HSE06 predicts that Zr-site Mg (MgZr) in monoclinic ZrO2 (P21/c) (overall spin moment 2 μB when the defect charge is +2, 1 μB when it is +1) (remark: the same atoms are lower as another defect; the host also self-traps holes; such energies were too low in their lab check) has a vertical absorption energy for exciting a valence band electron to the defect at charge +2 of 1.53 eV.
HISS gives the vacancy-O pair (VN–ON) in beta-Si3N4 (on N bonded to 3 Si at 1.73 Å on average and N bonded to 3 Si at 1.74 Å on average, magnetization 0 μB per cell at charge -2 and 1 μB per cell at charge -3) (remark: such values missed their lab check) a vertical absorption energy for exciting an electron from the defect at charge -3 to the conduction band of 1.99 eV and a vertical emission energy for radiative hole capture at charge state -3 of 4.64 eV.
r²SCAN gives Ti-site vanadium in anatase (TiO2) (overall spin moment 1 μB when the defect charge is 0, 2 μB when it is -1) (remark: such energies were too low in their lab check) a vertical absorption energy for exciting an electron from the defect at charge -1 to the conduction band of 0.73 eV.
HISS predicts that Hf-site Ag (AgHf) in HfZrO4 (Pc) (net magnetization 2 μB (q = +1), 1 μB (q = 0), metastable geometry for q = 0) (remark: the same atoms are lower as another defect; the host also self-traps holes; such values missed their lab check) has a vertical absorption energy for exciting a valence band electron to the defect at charge +1 of 2.45 eV.